crystal; symmetry; system; theory; remark; highest phonon wavenumber at q = 0 (without LO–TO splitting) [cm-1]
Sr2ScTaO6; Pmm2; -; DFT (PBE); without LO-TO splitting; 773
MoAg; Cmmm; -2.4% uniaxial strain along [100]; MACE-MPA-0 (machine-learned potential); without LO-TO splitting; 170
ordered Sc0.5In0.5N; C2/m; -; PET-MAD-S 1.6 (machine-learned potential); without LO-TO splitting; 612
AgCo2Ni; I4/mmm; -; SevenNet-l3i5 (machine-learned potential); without LO-TO splitting; 265